VPt3 [Pm-3m], (311) surface, 5.8 Å film; HSE06 hybrid DFT; density of states within about 0.2 eV of the Fermi level 0.452 states/eV per atom; spin polarisation near the Fermi level 16.67 %; largest spin moment on one atom 1.899 μB
WSnS2Te2 [Cm, monoclinic], two-dimensional (2D) nanosheet, 2-layer; optB88-vdW; density of states within about 0.2 eV of the Fermi level 0.390 states/eV per atom
VCo2NiSi5 [P3m1, trigonal], (11-20) surface, film thickness 7.5 Å; BEEF-vdW; density of states within about 0.2 eV of the Fermi level 0.506 states/eV per atom
Hf3TaSe8 [P2/m, monoclinic], two-dimensional (2D) nanosheet, 2-layer; rVV10; density of states within about 0.2 eV of the Fermi level 0.316 states/eV per atom